First-principles data

[ωB97M-V//ωB97X-D3(BJ)] precursor complex in the gas-phase ligand metathesis of IrCl(CO)3 with AlH3 giving IrH(CO)3 and AlH2Cl, singlet (remark: not checked against measurements): relative enthalpy ΔH at 298 K (isolated reactants taken as zero) = -48.4 kJ/mol